Relaxed structures from a DFT study of Co substituting for Ni at the coincidence interface of NiAl(110) with Ta-terminated WC-type TaN(0001)

They can include metastable forms and reference structures, such as a clean host or a free molecule. Learned potentials proposed many of the starting structures, and made any amorphous part.

A periodic cell (Al78CoN60Ni77Ta80, net moment 0.6 μB), relaxed in r2SCAN with the first 66 atoms held:
296
Lattice="-8.5906 8.0993 0 -5.7271 -12.149 0 -0.0582 0.4346 23.472" pbc="T T T"
Ni -6.718 -8.091 0.208
Ni -8.602 -3.862 0.227
Ni -9.191 -7.837 0.317
Ni -6.102 -4.305 0.259
Ni -3.56 -4.176 0.258
Ni -12.082 -3.805 0.308
Ni -11.728 -0.152 0.332
Ni -0.564 -0.095 0.284
Ni -8.913 0.208 0.302
Ni -9.167 4.173 0.252
Ni -5.968 4.305 0.345
Al -4.942 -9.923 0.364
Al -4.818 -6.424 0.356
Al -10.448 -5.653 0.384
Al -2.179 -2.166 0.442
Al -10.343 -2.115 0.378
Al -7.555 -1.764 0.414
Al -1.997 1.885 0.4
Al -10.459 2.085 0.374
Al -7.443 2.376 0.408
Al -7.668 6.096 0.378
Al -4.993 -2.033 0.492
Ni -3.462 -0.178 0.512
Ni -6.156 0.343 0.475
Al -4.598 2.141 0.517
Al -7.687 -6.005 0.758
N -4.347 -6.405 20.047
N -5.057 -9.253 20.054
N -7.192 -7.238 20.104
N -9.377 -5.212 20.108
N -6.496 -4.389 20.088
N -3.619 -3.574 20.053
N -11.529 -3.186 20.069
N -8.662 -2.391 20.101
N -5.774 -1.571 20.094
N -2.891 -0.736 20.09
N -10.801 -0.348 20.075
N -7.946 0.446 20.101
N -5.075 1.257 20.11
N -2.199 2.089 20.079
N -10.095 2.502 20.054
N -7.24 3.281 20.074
N -4.354 4.089 20.077
N -9.35 5.323 20.077
N -6.504 6.116 20.08
N -8.64 8.171 20.066
Ta -6.258 -10.439 21.516
Ta -8.389 -8.433 21.543
Ta -5.473 -7.631 21.539
Ta -10.57 -6.49 21.504
Ta -4.807 -4.744 21.475
Ta -12.706 -4.4 21.525
Ta -6.971 -2.798 21.55
Ta -4.045 -1.955 21.532
Ta -12.017 -1.556 21.528
Ta -1.183 -1.141 21.531
Ta -9.159 -0.771 21.541
Ta -11.3 1.288 21.519
Ta -8.502 2.066 21.524
Ta -5.632 2.887 21.543
Ta -10.563 4.123 21.522
Ta -7.689 4.861 21.549
Ta -7.681 -5.612 21.599
Ta -9.924 -3.611 21.555
Ta -6.274 0.002 21.598
Ta -3.388 0.92 21.597
Ni -3.378 -6.102 2.349
Ni -11.926 -1.972 2.342
Ni -6.303 -10.112 2.41
Al -4.816 -8.117 2.396
Ni -11.884 -5.939 2.377
Al -4.809 -4.053 2.413
Al -13.407 -3.99 2.358
Al -1.966 -4.041 2.375
Al -10.443 -3.923 2.402
Ni -8.963 -1.926 2.43
Al -1.957 -0.012 2.43
Al -10.433 0.054 2.374
Ni -9.016 2.123 2.379
Al -7.603 4.179 2.38
Ni -9.122 6.113 2.382
Al -7.7 -8.072 2.473
Ni -6.168 -6.072 2.539
Al -7.587 -3.968 2.471
Ni -3.46 -2.011 2.512
Ni -6.226 -1.933 2.543
Al -7.603 0.132 2.453
Al -4.807 0.069 2.52
Ni -3.34 2.05 2.528
Ni -6.151 2.143 2.496
Al -4.756 4.151 2.457
Ni -9.133 -5.99 2.581
Ni -11.935 -3.956 4.38
Ni -3.365 -3.972 4.423
Al -13.374 -1.964 4.394
Al -10.481 -1.96 4.413
Al -1.921 -1.976 4.449
Ni -11.907 0.043 4.388
Ni -0.492 0.043 4.417
Al -10.495 2.089 4.397
Ni -9.063 4.123 4.378
Al -7.628 6.142 4.405
Al -7.647 -10.07 4.488
Ni -9.099 -8.027 4.52
Ni -6.223 -8.038 4.458
Al -10.536 -5.998 4.522
Al -7.651 -6.019 4.526
Al -4.749 -6.032 4.465
Ni -9.06 -3.994 4.481
Ni -6.215 -4.021 4.494
Al -7.641 -1.964 4.525
Al -4.814 -1.964 4.54
Ni -3.367 0.041 4.514
Ni -9.048 0.072 4.46
Ni -6.224 0.081 4.543
Al -7.636 2.106 4.477
Al -4.778 2.088 4.537
Ni -6.194 4.105 4.456
Ni -6.197 -10.031 6.445
Al -4.744 -8.026 6.426
Ni -3.332 -5.972 6.441
Al -13.37 -3.979 6.403
Ni -11.925 -1.97 6.416
Al -10.503 0.065 6.437
Al -10.488 4.124 6.425
Al -7.615 4.098 6.45
Ni -9.039 6.135 6.445
Al -7.637 -8.021 6.512
Ni -11.963 -5.997 6.511
Ni -6.196 -6.016 6.519
Al -10.514 -4.002 6.475
Al -7.654 -3.988 6.548
Al -4.806 -3.965 6.47
Ni -9.094 -1.976 6.506
Ni -3.333 -1.955 6.505
Al -7.664 0.058 6.547
Al -1.906 0.074 6.459
Ni -9.086 2.094 6.474
Ni -3.336 2.103 6.528
Ni -9.09 -6.024 6.582
Ni -6.239 -1.946 6.581
Al -4.774 0.067 6.567
Ni -6.207 2.058 6.57
Al -4.798 4.106 6.557
Ni -12.018 -4.027 8.43
Ni -3.389 -3.935 8.388
Al -13.351 -1.948 8.436
Ni -11.909 0.043 8.431
Ni -0.471 0.102 8.4
Ni -9.02 4.08 8.397
Al -7.594 -9.988 8.538
Ni -6.117 -7.973 8.465
Al -4.742 -5.958 8.5
Al -10.536 -2.031 8.507
Al -1.84 -1.925 8.485
Ni -9.172 0.021 8.533
Ni -3.234 0.099 8.539
Al -10.551 2.074 8.476
Al -7.66 6.083 8.534
Ni -9.031 -8.004 8.573
Al -10.569 -6.079 8.574
Al -7.612 -5.956 8.582
Ni -9.14 -4.022 8.57
Ni -6.171 -3.923 8.578
Al -7.696 -1.969 8.593
Al -4.736 -1.886 8.564
Ni -6.234 0.063 8.616
Al -7.698 2.017 8.555
Al -4.704 2.077 8.608
Ni -6.259 4.013 8.604
Al -10.522 4.133 10.196
Al -13.569 -4.042 10.431
Ni -6.091 -9.803 10.472
Al -4.587 -7.961 10.462
Al -7.44 -7.804 10.543
Al -10.765 -4.242 10.512
Ni -11.994 -2.227 10.462
Al -1.832 0.26 10.546
Ni -5.998 -5.834 10.594
Ni -3.477 -5.773 10.623
Al -7.673 -4.017 10.575
Al -4.732 -3.623 10.569
Ni -6.371 -1.766 10.649
Al -10.593 -0.133 10.55
Al -4.633 -0.068 10.577
Al -7.827 0.209 10.59
Ni -6.022 1.891 10.623
Al -7.697 3.714 10.597
Al -4.721 4.104 10.582
Ni -9.129 -5.975 10.694
Ni -9.171 -2.117 10.666
Ni -2.906 -1.843 10.702
Co -3.156 2.229 10.706
Ni -8.98 5.867 10.7
Ni -6.45 5.932 10.701
Ni -9.606 2.034 10.755
Ta -6.29 -10.522 12.828
Ta -11.997 -1.505 12.829
Ta -10.554 4.105 12.826
Ta -8.507 -8.454 12.903
Ta -5.63 -7.64 12.892
Ta -10.557 -6.401 12.897
Ta -7.683 -5.667 12.885
Ta -4.847 -4.871 12.922
Ta -12.639 -4.39 12.884
Ta -9.776 -3.56 12.893
Ta -6.979 -2.776 12.904
Ta -4.191 -1.991 12.869
Ta -1.248 -1.186 12.885
Ta -9.118 -0.719 12.907
Ta -6.28 0.065 12.9
Ta -3.425 0.861 12.881
Ta -11.255 1.283 12.876
Ta -8.33 2.089 12.886
Ta -5.574 2.917 12.907
Ta -7.671 4.97 12.951
N -5.082 -9.271 14.322
N -9.347 -5.203 14.349
N -3.652 -3.592 14.319
N -11.485 -3.163 14.329
N -2.934 -0.77 14.33
N -10.792 -0.341 14.342
N -2.227 2.071 14.33
N -10.057 2.48 14.319
N -9.361 5.329 14.341
N -8.644 8.15 14.329
N -7.239 -7.245 14.365
N -4.356 -6.44 14.351
N -6.506 -4.411 14.353
N -8.64 -2.358 14.36
N -5.799 -1.566 14.359
N -7.916 0.465 14.371
N -5.07 1.276 14.354
N -7.21 3.316 14.382
N -4.366 4.123 14.375
N -6.482 6.146 14.367
Ta -6.263 -10.476 15.748
Ta -11.989 -1.56 15.748
Ta -10.557 4.107 15.741
Ta -8.414 -8.452 15.779
Ta -5.55 -7.646 15.763
Ta -10.554 -6.413 15.784
Ta -7.696 -5.613 15.78
Ta -4.831 -4.806 15.768
Ta -12.701 -4.386 15.762
Ta -9.837 -3.58 15.772
Ta -6.977 -2.779 15.782
Ta -4.116 -1.97 15.762
Ta -1.255 -1.156 15.761
Ta -9.123 -0.747 15.779
Ta -6.26 0.059 15.784
Ta -3.401 0.862 15.772
Ta -11.272 1.273 15.758
Ta -8.408 2.088 15.775
Ta -5.547 2.895 15.786
Ta -7.694 4.924 15.787
N -5.068 -9.259 17.198
N -7.218 -7.232 17.221
N -4.353 -6.426 17.201
N -9.359 -5.206 17.224
N -6.506 -4.401 17.22
N -3.632 -3.584 17.199
N -11.509 -3.179 17.206
N -8.647 -2.373 17.223
N -5.783 -1.564 17.222
N -2.92 -0.751 17.212
N -10.796 -0.348 17.206
N -7.93 0.459 17.224
N -5.066 1.267 17.228
N -2.205 2.078 17.211
N -10.081 2.491 17.199
N -7.216 3.294 17.225
N -4.354 4.101 17.224
N -9.367 5.324 17.206
N -6.499 6.136 17.217
N -8.646 8.159 17.2
Ta -6.26 -10.467 18.642
Ta -5.545 -7.631 18.648
Ta -4.83 -4.796 18.637
Ta -12.704 -4.398 18.648
Ta -11.989 -1.56 18.644
Ta -11.274 1.276 18.641
Ta -10.555 4.115 18.637
Ta -8.408 -8.448 18.663
Ta -10.557 -6.427 18.659
Ta -7.693 -5.613 18.682
Ta -9.843 -3.591 18.665
Ta -6.981 -2.778 18.669
Ta -4.11 -1.958 18.656
Ta -1.247 -1.15 18.652
Ta -9.127 -0.758 18.663
Ta -6.261 0.051 18.679
Ta -3.396 0.868 18.672
Ta -8.414 2.076 18.656
Ta -5.548 2.881 18.67
Ta -7.695 4.916 18.659

A periodic cell (Al78CoN60Ni77Ta80, net moment 1 μB), relaxed in r2SCAN with the first 66 atoms held:
296
Lattice="-8.5906 8.0993 0 -5.7271 -12.149 0 -0.0582 0.4346 23.472" pbc="T T T"
Ni -6.718 -8.091 0.208
Ni -8.602 -3.862 0.227
Ni -9.191 -7.837 0.317
Ni -6.102 -4.305 0.259
Ni -3.56 -4.176 0.258
Ni -12.082 -3.805 0.308
Ni -11.728 -0.152 0.332
Ni -0.564 -0.095 0.284
Ni -8.913 0.208 0.302
Ni -9.167 4.173 0.252
Ni -5.968 4.305 0.345
Al -4.942 -9.923 0.364
Al -4.818 -6.424 0.356
Al -10.448 -5.653 0.384
Al -2.179 -2.166 0.442
Al -10.343 -2.115 0.378
Al -7.555 -1.764 0.414
Al -1.997 1.885 0.4
Al -10.459 2.085 0.374
Al -7.443 2.376 0.408
Al -7.668 6.096 0.378
Al -4.993 -2.033 0.492
Ni -3.462 -0.178 0.512
Ni -6.156 0.343 0.475
Al -4.598 2.141 0.517
Al -7.687 -6.005 0.758
N -4.347 -6.405 20.047
N -5.057 -9.253 20.054
N -7.192 -7.238 20.104
N -9.377 -5.212 20.108
N -6.496 -4.389 20.088
N -3.619 -3.574 20.053
N -11.529 -3.186 20.069
N -8.662 -2.391 20.101
N -5.774 -1.571 20.094
N -2.891 -0.736 20.09
N -10.801 -0.348 20.075
N -7.946 0.446 20.101
N -5.075 1.257 20.11
N -2.199 2.089 20.079
N -10.095 2.502 20.054
N -7.24 3.281 20.074
N -4.354 4.089 20.077
N -9.35 5.323 20.077
N -6.504 6.116 20.08
N -8.64 8.171 20.066
Ta -6.258 -10.439 21.516
Ta -8.389 -8.433 21.543
Ta -5.473 -7.631 21.539
Ta -10.57 -6.49 21.504
Ta -4.807 -4.744 21.475
Ta -12.706 -4.4 21.525
Ta -6.971 -2.798 21.55
Ta -4.045 -1.955 21.532
Ta -12.017 -1.556 21.528
Ta -1.183 -1.141 21.531
Ta -9.159 -0.771 21.541
Ta -11.3 1.288 21.519
Ta -8.502 2.066 21.524
Ta -5.632 2.887 21.543
Ta -10.563 4.123 21.522
Ta -7.689 4.861 21.549
Ta -7.681 -5.612 21.599
Ta -9.924 -3.611 21.555
Ta -6.274 0.002 21.598
Ta -3.388 0.92 21.597
Ni -3.379 -6.101 2.347
Ni -11.928 -1.971 2.342
Ni -6.304 -10.108 2.409
Al -4.816 -8.116 2.393
Ni -11.887 -5.938 2.377
Al -13.409 -3.988 2.36
Al -4.811 -4.05 2.415
Al -1.967 -4.039 2.374
Al -10.447 -3.922 2.402
Ni -8.964 -1.926 2.431
Al -1.956 -0.009 2.431
Al -10.434 0.055 2.375
Ni -9.017 2.124 2.376
Al -7.604 4.181 2.378
Ni -9.124 6.113 2.38
Al -7.704 -8.07 2.471
Ni -6.167 -6.072 2.537
Al -7.589 -3.967 2.473
Ni -3.46 -2.008 2.513
Ni -6.227 -1.934 2.545
Al -7.604 0.131 2.452
Al -4.808 0.069 2.519
Ni -6.152 2.144 2.493
Ni -3.34 2.051 2.527
Al -4.758 4.152 2.456
Ni -9.137 -5.988 2.579
Ni -6.223 -8.032 4.449
Ni -11.939 -3.952 4.383
Ni -3.362 -3.964 4.425
Al -13.374 -1.958 4.393
Al -10.485 -1.955 4.413
Al -1.919 -1.968 4.449
Ni -11.911 0.049 4.391
Ni -0.492 0.057 4.426
Al -10.495 2.093 4.394
Ni -9.066 4.127 4.374
Al -7.633 6.148 4.406
Al -7.65 -10.063 4.487
Ni -9.101 -8.022 4.522
Al -10.542 -5.993 4.521
Al -7.656 -6.014 4.52
Al -4.747 -6.026 4.461
Ni -9.067 -3.99 4.482
Ni -6.218 -4.025 4.501
Al -7.643 -1.962 4.526
Al -4.817 -1.96 4.54
Ni -3.368 0.047 4.513
Ni -9.051 0.074 4.46
Ni -6.227 0.084 4.543
Al -7.639 2.11 4.473
Al -4.781 2.092 4.533
Ni -6.199 4.109 4.453
Ni -6.194 -10.015 6.444
Al -4.752 -8.013 6.43
Ni -3.328 -5.961 6.433
Al -13.376 -3.97 6.41
Ni -11.929 -1.963 6.418
Al -10.506 0.072 6.436
Al -10.486 4.132 6.425
Al -7.617 4.107 6.449
Ni -9.044 6.143 6.45
Al -7.639 -8.009 6.511
Ni -11.969 -5.987 6.512
Ni -6.2 -5.998 6.506
Al -10.522 -3.994 6.479
Al -7.659 -3.978 6.548
Al -4.806 -3.956 6.469
Ni -9.101 -1.97 6.506
Ni -3.331 -1.95 6.502
Al -7.67 0.063 6.548
Al -1.908 0.083 6.462
Ni -9.087 2.103 6.47
Ni -3.343 2.108 6.522
Ni -9.098 -6.008 6.571
Ni -6.241 -1.937 6.584
Al -4.777 0.071 6.564
Ni -6.217 2.063 6.558
Al -4.802 4.114 6.552
Ni -12.032 -4.012 8.436
Ni -3.392 -3.934 8.385
Al -13.367 -1.927 8.448
Ni -11.912 0.052 8.428
Ni -0.481 0.113 8.413
Ni -9.02 4.088 8.398
Al -7.587 -9.972 8.523
Co -6.138 -7.957 8.455
Al -4.746 -5.959 8.49
Al -10.54 -2.026 8.51
Al -1.845 -1.918 8.488
Ni -9.184 0.027 8.534
Ni -3.236 0.112 8.537
Al -10.551 2.082 8.473
Al -7.662 6.092 8.537
Ni -9.03 -8 8.574
Al -10.573 -6.067 8.571
Al -7.612 -5.951 8.575
Ni -9.139 -4.019 8.569
Ni -6.172 -3.91 8.576
Al -7.702 -1.963 8.593
Al -4.734 -1.882 8.563
Ni -6.236 0.064 8.615
Al -7.701 2.022 8.553
Al -4.723 2.078 8.585
Ni -6.249 4.019 8.601
Al -10.526 4.138 10.196
Al -4.601 -7.964 10.442
Al -13.579 -4.027 10.446
Ni -6.115 -9.79 10.483
Al -7.443 -7.78 10.534
Al -10.767 -4.228 10.509
Ni -11.995 -2.221 10.464
Al -1.836 0.267 10.547
Ni -5.986 -5.844 10.578
Ni -3.47 -5.776 10.618
Al -7.671 -4.022 10.577
Al -4.729 -3.623 10.567
Ni -6.375 -1.771 10.647
Al -10.6 -0.129 10.553
Al -4.644 -0.076 10.579
Al -7.829 0.207 10.589
Ni -6.029 1.891 10.617
Al -7.698 3.721 10.595
Al -4.745 4.118 10.581
Ni -9.149 -5.971 10.7
Ni -9.169 -2.115 10.668
Ni -2.906 -1.833 10.71
Ni -3.195 2.24 10.658
Ni -8.981 5.87 10.699
Ni -6.451 5.947 10.703
Ni -9.6 2.037 10.75
Ta -6.285 -10.528 12.833
Ta -11.991 -1.504 12.83
Ta -10.551 4.106 12.826
Ta -8.497 -8.457 12.903
Ta -5.63 -7.644 12.887
Ta -10.554 -6.406 12.898
Ta -7.681 -5.665 12.884
Ta -4.851 -4.872 12.918
Ta -12.635 -4.393 12.889
Ta -9.774 -3.562 12.894
Ta -6.981 -2.776 12.905
Ta -4.192 -1.996 12.87
Ta -1.245 -1.185 12.884
Ta -9.117 -0.719 12.908
Ta -6.278 0.064 12.899
Ta -3.425 0.852 12.891
Ta -11.254 1.284 12.876
Ta -8.33 2.088 12.886
Ta -5.569 2.909 12.908
Ta -7.668 4.97 12.951
N -5.078 -9.272 14.321
N -4.355 -6.44 14.349
N -9.346 -5.205 14.349
N -3.651 -3.593 14.318
N -11.483 -3.164 14.331
N -2.934 -0.77 14.33
N -10.79 -0.341 14.342
N -2.222 2.068 14.335
N -10.056 2.48 14.319
N -9.358 5.328 14.341
N -8.639 8.147 14.331
N -7.237 -7.248 14.36
N -6.506 -4.412 14.352
N -8.64 -2.358 14.361
N -5.798 -1.567 14.36
N -7.916 0.465 14.371
N -5.069 1.272 14.356
N -7.207 3.314 14.381
N -4.364 4.121 14.373
N -6.48 6.143 14.369
Ta -6.261 -10.478 15.75
Ta -11.987 -1.561 15.749
Ta -10.556 4.106 15.741
Ta -8.412 -8.454 15.777
Ta -5.548 -7.648 15.762
Ta -10.552 -6.415 15.784
Ta -7.695 -5.615 15.779
Ta -4.83 -4.808 15.766
Ta -12.699 -4.388 15.763
Ta -9.836 -3.581 15.773
Ta -6.977 -2.78 15.782
Ta -4.115 -1.972 15.763
Ta -1.253 -1.157 15.761
Ta -9.122 -0.748 15.779
Ta -6.26 0.057 15.784
Ta -3.399 0.861 15.773
Ta -11.271 1.273 15.758
Ta -8.407 2.087 15.775
Ta -5.545 2.894 15.787
Ta -7.692 4.922 15.787
N -5.067 -9.26 17.198
N -7.217 -7.233 17.22
N -4.352 -6.427 17.2
N -9.358 -5.207 17.224
N -6.505 -4.402 17.22
N -3.632 -3.585 17.199
N -11.508 -3.18 17.207
N -8.646 -2.374 17.224
N -5.782 -1.564 17.223
N -2.919 -0.751 17.213
N -10.795 -0.349 17.206
N -7.929 0.459 17.224
N -5.065 1.266 17.229
N -2.204 2.077 17.212
N -10.08 2.49 17.199
N -7.215 3.293 17.225
N -4.352 4.1 17.224
N -9.366 5.323 17.206
N -6.498 6.135 17.218
N -8.645 8.158 17.201
Ta -6.259 -10.467 18.642
Ta -5.545 -7.631 18.647
Ta -4.829 -4.797 18.637
Ta -12.704 -4.398 18.648
Ta -11.989 -1.561 18.644
Ta -11.273 1.276 18.64
Ta -10.555 4.115 18.637
Ta -8.408 -8.448 18.663
Ta -10.556 -6.428 18.659
Ta -7.693 -5.614 18.682
Ta -9.842 -3.591 18.665
Ta -6.981 -2.778 18.669
Ta -4.109 -1.959 18.656
Ta -1.246 -1.15 18.652
Ta -9.127 -0.758 18.664
Ta -6.26 0.051 18.679
Ta -3.396 0.868 18.673
Ta -8.413 2.076 18.656
Ta -5.547 2.88 18.67
Ta -7.695 4.916 18.659

A periodic cell (Al78CoN60Ni77Ta80, net moment 1 μB), relaxed in r2SCAN with the first 66 atoms held:
296
Lattice="-8.5906 8.0993 0 -5.7271 -12.149 0 -0.0582 0.4346 23.472" pbc="T T T"
Ni -6.718 -8.091 0.208
Ni -8.602 -3.862 0.227
Ni -9.191 -7.837 0.317
Ni -6.102 -4.305 0.259
Ni -3.56 -4.176 0.258
Ni -12.082 -3.805 0.308
Ni -11.728 -0.152 0.332
Ni -0.564 -0.095 0.284
Ni -8.913 0.208 0.302
Ni -9.167 4.173 0.252
Ni -5.968 4.305 0.345
Al -4.942 -9.923 0.364
Al -4.818 -6.424 0.356
Al -10.448 -5.653 0.384
Al -2.179 -2.166 0.442
Al -10.343 -2.115 0.378
Al -7.555 -1.764 0.414
Al -1.997 1.885 0.4
Al -10.459 2.085 0.374
Al -7.443 2.376 0.408
Al -7.668 6.096 0.378
Al -4.993 -2.033 0.492
Ni -3.462 -0.178 0.512
Ni -6.156 0.343 0.475
Al -4.598 2.141 0.517
Al -7.687 -6.005 0.758
N -4.347 -6.405 20.047
N -5.057 -9.253 20.054
N -7.192 -7.238 20.104
N -9.377 -5.212 20.108
N -6.496 -4.389 20.088
N -3.619 -3.574 20.053
N -11.529 -3.186 20.069
N -8.662 -2.391 20.101
N -5.774 -1.571 20.094
N -2.891 -0.736 20.09
N -10.801 -0.348 20.075
N -7.946 0.446 20.101
N -5.075 1.257 20.11
N -2.199 2.089 20.079
N -10.095 2.502 20.054
N -7.24 3.281 20.074
N -4.354 4.089 20.077
N -9.35 5.323 20.077
N -6.504 6.116 20.08
N -8.64 8.171 20.066
Ta -6.258 -10.439 21.516
Ta -8.389 -8.433 21.543
Ta -5.473 -7.631 21.539
Ta -10.57 -6.49 21.504
Ta -4.807 -4.744 21.475
Ta -12.706 -4.4 21.525
Ta -6.971 -2.798 21.55
Ta -4.045 -1.955 21.532
Ta -12.017 -1.556 21.528
Ta -1.183 -1.141 21.531
Ta -9.159 -0.771 21.541
Ta -11.3 1.288 21.519
Ta -8.502 2.066 21.524
Ta -5.632 2.887 21.543
Ta -10.563 4.123 21.522
Ta -7.689 4.861 21.549
Ta -7.681 -5.612 21.599
Ta -9.924 -3.611 21.555
Ta -6.274 0.002 21.598
Ta -3.388 0.92 21.597
Ni -3.38 -6.102 2.349
Ni -11.928 -1.974 2.341
Ni -6.304 -10.112 2.41
Al -4.816 -8.118 2.397
Ni -11.884 -5.939 2.374
Al -4.811 -4.053 2.413
Al -13.41 -3.991 2.356
Al -1.97 -4.042 2.373
Al -10.443 -3.923 2.4
Ni -8.965 -1.927 2.431
Al -1.958 -0.012 2.43
Al -10.436 0.053 2.376
Ni -9.018 2.123 2.378
Al -7.604 4.179 2.379
Ni -9.125 6.112 2.379
Al -7.701 -8.072 2.473
Ni -6.167 -6.074 2.538
Al -7.589 -3.969 2.472
Ni -3.463 -2.01 2.51
Ni -6.228 -1.933 2.542
Al -7.606 0.132 2.453
Al -4.809 0.069 2.52
Ni -3.341 2.05 2.528
Ni -6.153 2.145 2.498
Al -4.758 4.151 2.458
Ni -9.133 -5.992 2.581
Ni -11.94 -3.961 4.372
Ni -3.369 -3.971 4.423
Al -13.376 -1.968 4.393
Al -10.485 -1.965 4.414
Al -1.925 -1.977 4.445
Ni -11.91 0.034 4.396
Ni -0.491 0.041 4.42
Al -10.5 2.086 4.397
Ni -9.07 4.121 4.375
Al -7.635 6.141 4.399
Al -7.649 -10.072 4.486
Ni -9.098 -8.029 4.522
Ni -6.224 -8.041 4.459
Al -10.536 -5.998 4.517
Al -7.65 -6.02 4.524
Al -4.749 -6.035 4.466
Ni -9.066 -3.997 4.485
Ni -6.216 -4.023 4.494
Al -7.644 -1.967 4.524
Al -4.819 -1.965 4.538
Ni -3.37 0.041 4.513
Ni -9.053 0.069 4.461
Ni -6.228 0.079 4.543
Al -7.642 2.105 4.476
Al -4.782 2.088 4.537
Ni -6.198 4.112 4.464
Ni -6.196 -10.032 6.44
Al -4.747 -8.029 6.431
Ni -3.334 -5.976 6.443
Al -13.371 -3.987 6.411
Ni -11.932 -1.981 6.425
Al -10.508 0.059 6.441
Al -10.492 4.118 6.423
Al -7.624 4.092 6.447
Ni -9.05 6.128 6.438
Al -7.64 -8.022 6.516
Ni -11.969 -6.014 6.496
Ni -6.198 -6.021 6.52
Al -10.526 -4.008 6.479
Al -7.655 -3.991 6.544
Al -4.811 -3.969 6.472
Ni -9.098 -1.979 6.505
Ni -3.335 -1.962 6.499
Al -7.67 0.054 6.548
Al -1.91 0.072 6.456
Ni -9.092 2.088 6.473
Ni -3.339 2.101 6.524
Ni -9.089 -6.026 6.572
Ni -6.243 -1.947 6.58
Al -4.777 0.064 6.565
Ni -6.22 2.053 6.564
Al -4.798 4.101 6.556
Co -12.02 -4.043 8.43
Ni -3.389 -3.939 8.385
Al -13.353 -1.961 8.447
Ni -11.913 0.039 8.439
Ni -0.485 0.103 8.402
Ni -9.019 4.083 8.397
Al -7.594 -9.983 8.522
Ni -6.12 -7.976 8.469
Al -4.746 -5.958 8.503
Al -10.549 -2.044 8.512
Al -1.848 -1.927 8.482
Ni -9.18 0.012 8.536
Ni -3.23 0.1 8.535
Al -10.554 2.072 8.478
Al -7.667 6.091 8.523
Ni -9.043 -8.003 8.582
Al -10.579 -6.071 8.567
Al -7.616 -5.956 8.579
Ni -9.144 -4.023 8.559
Ni -6.185 -3.921 8.581
Al -7.7 -1.969 8.591
Al -4.738 -1.888 8.559
Ni -6.238 0.061 8.615
Al -7.707 2.014 8.558
Al -4.722 2.072 8.589
Ni -6.262 4.007 8.595
Al -10.522 4.139 10.197
Al -13.566 -4.023 10.421
Ni -6.114 -9.778 10.482
Al -4.586 -7.958 10.466
Al -7.441 -7.771 10.547
Al -10.757 -4.214 10.495
Ni -11.998 -2.211 10.467
Al -1.832 0.268 10.544
Ni -5.986 -5.82 10.601
Ni -3.468 -5.77 10.622
Al -7.683 -4.022 10.576
Al -4.727 -3.619 10.568
Ni -6.375 -1.773 10.646
Al -10.595 -0.129 10.556
Al -4.643 -0.077 10.576
Al -7.828 0.205 10.591
Ni -6.03 1.889 10.62
Al -7.694 3.726 10.593
Al -4.758 4.119 10.583
Ni -9.15 -5.975 10.698
Ni -9.165 -2.108 10.667
Ni -2.904 -1.831 10.709
Ni -3.19 2.248 10.659
Ni -8.98 5.874 10.698
Ni -6.452 5.982 10.673
Ni -9.598 2.038 10.75
Ta -6.282 -10.523 12.83
Ta -11.99 -1.499 12.834
Ta -10.552 4.108 12.826
Ta -8.499 -8.457 12.908
Ta -5.632 -7.641 12.892
Ta -10.556 -6.405 12.896
Ta -7.684 -5.666 12.884
Ta -4.846 -4.87 12.922
Ta -12.636 -4.386 12.884
Ta -9.776 -3.561 12.891
Ta -6.978 -2.778 12.904
Ta -4.189 -1.994 12.87
Ta -1.243 -1.183 12.882
Ta -9.116 -0.718 12.91
Ta -6.277 0.063 12.899
Ta -3.424 0.852 12.89
Ta -11.252 1.286 12.878
Ta -8.327 2.09 12.884
Ta -5.566 2.907 12.911
Ta -7.665 4.974 12.945
N -5.079 -9.27 14.322
N -9.347 -5.204 14.348
N -3.65 -3.592 14.32
N -11.483 -3.162 14.331
N -2.933 -0.769 14.33
N -10.788 -0.339 14.344
N -2.221 2.069 14.335
N -10.054 2.482 14.319
N -9.357 5.33 14.338
N -8.639 8.15 14.329
N -7.239 -7.246 14.363
N -4.355 -6.439 14.352
N -6.505 -4.412 14.353
N -8.639 -2.358 14.36
N -5.797 -1.567 14.359
N -7.914 0.465 14.371
N -5.068 1.272 14.356
N -7.206 3.315 14.379
N -4.365 4.122 14.374
N -6.48 6.148 14.366
Ta -6.261 -10.476 15.749
Ta -10.555 4.107 15.741
Ta -8.413 -8.453 15.778
Ta -5.549 -7.646 15.764
Ta -10.553 -6.414 15.783
Ta -7.695 -5.614 15.78
Ta -4.83 -4.806 15.768
Ta -12.699 -4.386 15.762
Ta -9.836 -3.58 15.772
Ta -6.977 -2.78 15.782
Ta -4.114 -1.971 15.763
Ta -11.987 -1.56 15.75
Ta -1.252 -1.156 15.76
Ta -9.121 -0.747 15.78
Ta -6.259 0.058 15.784
Ta -3.399 0.862 15.773
Ta -11.27 1.274 15.759
Ta -8.406 2.089 15.774
Ta -5.545 2.894 15.787
Ta -7.692 4.924 15.785
N -5.067 -9.259 17.198
N -7.217 -7.233 17.221
N -4.352 -6.426 17.201
N -9.358 -5.207 17.224
N -6.505 -4.402 17.22
N -3.631 -3.584 17.199
N -11.508 -3.179 17.207
N -8.646 -2.373 17.224
N -5.782 -1.564 17.223
N -2.919 -0.751 17.213
N -10.794 -0.348 17.207
N -7.928 0.459 17.224
N -5.065 1.267 17.229
N -2.204 2.078 17.212
N -10.079 2.491 17.199
N -7.215 3.294 17.224
N -4.353 4.101 17.224
N -9.365 5.324 17.205
N -6.498 6.136 17.216
N -8.645 8.159 17.2
Ta -6.259 -10.467 18.642
Ta -5.544 -7.631 18.648
Ta -4.829 -4.796 18.637
Ta -12.704 -4.398 18.648
Ta -11.988 -1.56 18.644
Ta -11.273 1.277 18.641
Ta -10.554 4.115 18.637
Ta -8.408 -8.448 18.663
Ta -10.556 -6.427 18.659
Ta -7.693 -5.614 18.682
Ta -9.842 -3.591 18.665
Ta -6.981 -2.778 18.669
Ta -4.109 -1.958 18.656
Ta -1.246 -1.15 18.652
Ta -9.127 -0.758 18.664
Ta -6.26 0.051 18.679
Ta -3.396 0.868 18.673
Ta -8.413 2.076 18.656
Ta -5.547 2.88 18.67
Ta -7.695 4.916 18.658
